Computed values

gaseous Ni(N(CH3)2)(acac) (acac: acetylacetonate) was studied in r2SCAN-D4//ωB97X-D3(BJ) (remark: the singlet is spin-contaminated, so the true gap may be twice this), where its singlet–triplet gap (E_S − E_T) equals 22.3 kJ/mol.

Within PBE0-D3(BJ)//ωB97X-D3(BJ), gaseous RhO(hfac)(CO) (hfac: hexafluoroacetylacetonate) (remark: the singlet is spin-contaminated, so the true gap may be twice this) is found to have a singlet–triplet gap (E_S − E_T) of 30.6 kJ/mol.

Within ωB97M-V//ωB97X-D3(BJ), gaseous Ru(CH3)2Cl2 is found to have a singlet–triplet gap (E_S − E_T) of 11.4 kJ/mol.

gaseous Mo(PH2)Cl3 was studied in r2SCAN-D4//ωB97X-D3(BJ) (remark: the singlet is spin-contaminated, so the true gap may be twice this), where its singlet–triplet gap (E_S − E_T) equals 39.8 kJ/mol.